Calculated properties

Calculations on KFe$_{2}$BiAs (space group I4mm) with WC yield an E$_{form}$ of 0.0 eV/atom. With LDA, we obtain for D022-TiGa$_{3}$ ((100) in-plane biaxial strain of +1.6%) an average DOS within approximately ±0.2 eV of the Fermi level of 0.351 states/eV per atom and a ⟨v$_{F}$⟩ of 5.616 10⁵ m/s.